First-principles data

Task: estimate the r²SCAN result for Ca2AuSi3(1 1 1) surface (space group No. 69).
Answer: WF 3.52 eV

Q: What does HSE give for PbSb2O6-type CaSb2O6 (space group No. 162)?
A: The calculated smallest valence-to-conduction band separation at the same k-point is 5.10 eV.

Task: estimate the r²SCAN+rVV10 result for Sc7Ga2Te2 (space group No. 44).
Answer: elastic shear modulus 43 GPa and modulus of elasticity in tension 107 GPa

Q: What does r²SCAN+U give for Mn13Ga4Ge2Sb2O28 (space group No. 12)?
A: The D_calc is 5.12 g/cc and the formation energy with respect to competing phases is -21 meV per atom.